DFT results

Q: What does r²SCAN+U give for rutile germanium oxide?
A: The mass per unit volume is 6.22 g/cm^3 and the formation energy with respect to competing phases is -472 meV/atom.
Experimentally, GeO2 (P42/mnm) has a density of 6.229 g/cm³ (tetragonal).

Task: estimate the DFT-PBEsol result for RuSn₄ in Ccce, #68.
Answer: mass per unit volume 8.41 g/cm^3, formation energy with respect to competing phases 62 meV/atom and N(EF) 0.56 per eV per atom

Q: What does r²SCAN+U give for cryolite-type Na₃TiF₆?
A: The mass per unit volume is 3.04 g/cm^3 and the formation energy with respect to competing phases is -18 meV/atom.

Q: What does r²SCAN+rVV10 give for BaCeN₂ in P6₃/mmc, #194?
A: The mass per unit volume is 6.96 g/cm^3, the formation energy with respect to competing phases is -108 meV/atom and the crystal binding energy relative to isolated atoms is 5.39 eV/atom.

Q: What does r²SCAN+U give for Na2CuGaO4 in P2/m?
A: The mass per unit volume is 4.99 g/cm^3 and the formation energy with respect to competing phases is 28 meV/atom.

Q: What does r²SCAN+rVV10 give for Zn₃Te₂Se in Cc, #9?
A: The mass per unit volume is 5.61 g/cm^3, the formation energy with respect to competing phases is 13 meV/atom and the crystal binding energy relative to isolated atoms is 2.73 eV/atom.

Q: What does r²SCAN+rVV10 give for SnV₄O₁₂ in C2, #5?
A: The mass per unit volume is 3.49 g/cm^3, the formation energy with respect to competing phases is 57 meV/atom and the crystal binding energy relative to isolated atoms is 5.73 eV/atom.

Q: What does DFT-r2SCAN give for Y₄NiS₃ in R3̄m, #166?
A: The mass per unit volume is 4.93 g/cm^3, the formation energy with respect to competing phases is 58 meV/atom, the crystal binding energy relative to isolated atoms is 5.51 eV/atom and the N(EF) is 0.51 per eV per atom.

Q: What does r²SCAN+rVV10 give for AuAlTe₂ in Ibam, #72?
A: The mass per unit volume is 6.80 g/cm^3, the formation energy with respect to competing phases is 7 meV/atom and the crystal binding energy relative to isolated atoms is 3.48 eV/atom.

Task: estimate the r²SCAN+rVV10 result for Ba₇In₃O₂ in I4/mmm, #139.
Answer: mass per unit volume 5.22 g/cm^3, formation energy with respect to competing phases 68 meV/atom, crystal binding energy relative to isolated atoms 3.66 eV/atom and N(EF) 0.50 per eV per atom

Task: estimate the DFT-r2SCAN result for LaNi₂Si₂ in P4/nmm, #129.
Answer: mass per unit volume 6.45 g/cm^3, formation energy with respect to competing phases -7 meV/atom, crystal binding energy relative to isolated atoms 5.29 eV/atom and N(EF) 0.64 per eV per atom

Q: What does DFT-r2SCAN give for ordoñezite (zinc antimonate)?
A: The mass per unit volume is 6.60 g/cm^3, the formation energy with respect to competing phases is -117 meV/atom and the crystal binding energy relative to isolated atoms is 4.23 eV/atom.
In the lab, it shows a density of 6.75 g/cm³ (tetragonal, C4 type).

Task: estimate the rev-vdW-DF2 result for YZnSn in P6₃/mmc, #194.
Answer: mass per unit volume 6.60 g/cm^3, formation energy with respect to competing phases -46 meV/atom and N(EF) 0.18 per eV per atom

Task: estimate the DFT-r2SCAN result for YTaN₂ in Pnma, #62.
Answer: mass per unit volume 9.86 g/cm^3, formation energy with respect to competing phases 26 meV/atom, crystal binding energy relative to isolated atoms 7.05 eV/atom and N(EF) 0.10 per eV per atom

Task: estimate the DFT-r2SCAN result for KPd₅ in P6/mmm, #191.
Answer: mass per unit volume 8.51 g/cm^3, formation energy with respect to competing phases 75 meV/atom, crystal binding energy relative to isolated atoms 3.50 eV/atom and N(EF) 0.88 per eV per atom

Task: estimate the DFT-r2SCAN result for Li₄SrPt in Pmma, #51.
Answer: mass per unit volume 3.84 g/cm^3, formation energy with respect to competing phases 53 meV/atom, crystal binding energy relative to isolated atoms 2.59 eV/atom and N(EF) 0.41 per eV per atom